{"formula": "CdZn2Bi2", "sg": "P-3m1", "xc": "DFT (LDA)", "electronic density of states near the Fermi level (within about 0.4 eV) [states/eV per atom]": 0.357}
{"formula": "CuCo2Ti", "sg": "P4/mmm", "xc": "DFT-PBEsol", "electronic density of states near the Fermi level (within about 0.4 eV) [states/eV per atom]": 0.804, "spin polarisation in the vicinity of the Fermi level [%]": -49.25, "largest single-site spin moment (m_max) [μB]": 0.453}
{"formula": "RuAl2", "sg": "Pnma", "xc": "DFT-HSE06", "electronic density of states near the Fermi level (within about 0.4 eV) [states/eV per atom]": 0.311}
{"formula": "Fe3Co2Ir2Cu", "sg": "P4mm", "case": "1 + 1 superlattice", "xc": "MS-B86bl", "electronic density of states near the Fermi level (within about 0.4 eV) [states/eV per atom]": 0.725, "spin polarisation in the vicinity of the Fermi level [%]": 5.15, "largest single-site spin moment (m_max) [μB]": 2.970}
{"formula": "Ca2HfTiSb4", "sg": "P21/m", "case": "2 + 2 superlattice", "xc": "DFT-HSE06", "electronic density of states near the Fermi level (within about 0.4 eV) [states/eV per atom]": 0.197}
{"formula": "CuZrSi", "sg": "Pnma", "xc": "TM", "electronic density of states near the Fermi level (within about 0.4 eV) [states/eV per atom]": 0.446}
{"formula": "BaLaLuO2", "sg": "Pmmn", "case": "2 + 2 superlattice", "xc": "SOGGA", "electronic density of states near the Fermi level (within about 0.4 eV) [states/eV per atom]": 0.829}
{"formula": "CrGeO2", "sg": "R-3m", "xc": "BEEF-vdW", "electronic density of states near the Fermi level (within about 0.4 eV) [states/eV per atom]": 0.227, "spin polarisation in the vicinity of the Fermi level [%]": 53.28, "largest single-site spin moment (m_max) [μB]": 2.810}
{"formula": "FeCoYSi2", "sg": "I-4m2", "xc": "WC", "electronic density of states near the Fermi level (within about 0.4 eV) [states/eV per atom]": 0.569}
{"formula": "GaAlB2N3Sb", "sg": "R3m", "case": "2 + 2 superlattice", "xc": "r2SCAN+rVV10", "remark": "doubtful: differences from other cells or methods may come from unequal k-meshes, smearings or other settings", "electronic density of states near the Fermi level (within about 0.4 eV) [states/eV per atom]": 0.104}
{"formula": "AsTe", "sg": "Fm-3m", "xc": "DFT-r2SCAN", "electronic density of states near the Fermi level (within about 0.4 eV) [states/eV per atom]": 0.476}
{"formula": "Ti2Co2SiGe", "sg": "P21/m", "case": "2 + 2 superlattice", "xc": "DFT-HSE06", "electronic density of states near the Fermi level (within about 0.4 eV) [states/eV per atom]": 0.465}
{"formula": "Ni2MnHfLu", "sg": "Pmmm", "case": "1 + 1 superlattice", "xc": "DFT-r2SCAN", "electronic density of states near the Fermi level (within about 0.4 eV) [states/eV per atom]": 0.742, "spin polarisation in the vicinity of the Fermi level [%]": -19.30, "largest single-site spin moment (m_max) [μB]": 3.726}
{"formula": "ScCuSi", "sg": "P63/mmc", "xc": "DFT-r2SCAN", "electronic density of states near the Fermi level (within about 0.4 eV) [states/eV per atom]": 0.420}
{"formula": "SnNiSb2", "sg": "P3m1", "xc": "DFT-PBEsol", "electronic density of states near the Fermi level (within about 0.4 eV) [states/eV per atom]": 0.566}
{"formula": "marcasite-type ruthenium dinitride", "xc": "WC", "electronic density of states near the Fermi level (within about 0.4 eV) [states/eV per atom]": 0.515}
{"formula": "IrRuGaTi", "sg": "R-3m", "case": "4 + 4 superlattice", "xc": "DFT-PBEsol", "electronic density of states near the Fermi level (within about 0.4 eV) [states/eV per atom]": 0.351}
{"formula": "AuCuSc4Hf2", "sg": "Pmmm", "case": "1 + 1 superlattice", "xc": "DFT-PBEsol", "electronic density of states near the Fermi level (within about 0.4 eV) [states/eV per atom]": 1.109}
{"formula": "La2Ir2Zn", "sg": "Immm", "xc": "vdW-DF-cx", "electronic density of states near the Fermi level (within about 0.4 eV) [states/eV per atom]": 0.635}
{"formula": "NbZrC", "sg": "P3m1", "case": "3 + 3 superlattice", "xc": "DFT-PBEsol", "electronic density of states near the Fermi level (within about 0.4 eV) [states/eV per atom]": 0.770}
{"formula": "hexagonal divanadium nitride", "xc": "TASK", "electronic density of states near the Fermi level (within about 0.4 eV) [states/eV per atom]": 0.542}
{"formula": "Lu2La2Ge2O", "sg": "I4/mmm", "xc": "DFT (LDA)", "electronic density of states near the Fermi level (within about 0.4 eV) [states/eV per atom]": 0.749}
{"formula": "ZnAuPtNi", "sg": "P4/mmm", "case": "1 + 1 superlattice", "xc": "AM05", "electronic density of states near the Fermi level (within about 0.4 eV) [states/eV per atom]": 0.975, "spin polarisation in the vicinity of the Fermi level [%]": -18.10, "largest single-site spin moment (m_max) [μB]": 0.250}
{"formula": "Cu3Pd", "sg": "I4/mmm", "xc": "HSE03+SOC", "electronic density of states near the Fermi level (within about 0.4 eV) [states/eV per atom]": 0.242}